Simulation summary

Q: What does PET-OMat-S (machine-learned potential) give for Hf2ZrC2N (P-3m1)?
A: The bulk modulus K is 236 GPa.

Q: What does PET-OMat-S (machine-learned potential) give for Hf₂Bi₃Sb₃ (#8)?
A: The bulk modulus K is 64 GPa.

Task: estimate the MACE-MPA-0 (machine-learned potential) result for ordered Ta₀.₇₅Nb₀.₂₅Ni (#107).
Answer: bulk modulus K 158 GPa

Task: estimate the PBEsol result for Co₄PtNi₈ (#12).
Answer: bulk modulus K 237 GPa

Task: estimate the PBEsol result for BaRuAs (#129).
Answer: bulk modulus K 31 GPa

Q: What does MACE-MPA-0 (machine-learned potential) give for Cs₄Se₂TeS₃ (#1)?
A: The bulk modulus K is 12 GPa.

Task: estimate the PET-MAD-S 1.6 (machine-learned potential) result for AuIn₂ (#140).
Answer: bulk modulus K 56 GPa

Task: estimate the PET-MAD-S 1.6 (machine-learned potential) result for B₅As₃Sb₂ (#5).
Answer: bulk modulus K 120 GPa

Q: What does AM05 give for KRbCd2F6 (Fm-3m)?
A: The bulk modulus K is 58 GPa.

Q: What does PET-OMat-S (machine-learned potential) give for InGa₄P₂N₂Sb (#44)?
A: The bulk modulus K is 82 GPa.

Q: What does PBEsol give for MgTi₅N₆ (#12)?
A: The bulk modulus K is 276 GPa.

Task: estimate the MACE-MPA-0 (machine-learned potential) result for Ir5Co (P-62m) (remark: not the ground state).
Answer: bulk modulus K 344 GPa

Q: What does rVV10 give for ThSe₂Cl₂ (#12)?
A: The bulk modulus K is 23 GPa.

Q: What does r2SCAN give for NaLiMgCoF₆ (#146)?
A: The bulk modulus K is 80 GPa.

Q: What does PET-MAD-S 1.6 (machine-learned potential) give for ZnIn₂SnSb₄ (#121)?
A: The bulk modulus K is 43 GPa.

Task: estimate the PBEsol result for SrMgGa₄ (#191).
Answer: bulk modulus K 47 GPa

Q: What does r2SCAN give for GdNiAl (#189)?
A: The bulk modulus K is 94 GPa.

Task: estimate the LDA result for CdHgGeSiP₄ (#82).
Answer: bulk modulus K 87 GPa

Q: What does PET-OMat-S (machine-learned potential) give for ZrNbFeCo₃ (#160)?
A: The bulk modulus K is 163 GPa.

Q: What does PBEsol give for MnCr₃Pt₁₂ (#229)?
A: The bulk modulus K is 261 GPa.

Task: estimate the MEAM (force field) result for Co3Al4 (R3m) (remark: doubtful: it relaxed to a cell whose proportions differ from the given one's by over 8%).
Answer: bulk modulus K 129 GPa

Q: What does MACE-MPA-0 (machine-learned potential) give for RhCu4Ag4 (I4/mmm)?
A: The bulk modulus K is 114 GPa.

Q: What does PET-OMat-S (machine-learned potential) give for Ag4Sn (I4/m)?
A: The bulk modulus K is 78 GPa.

Q: What does PBEsol give for SrZnSi (#187)?
A: The bulk modulus K is 56 GPa.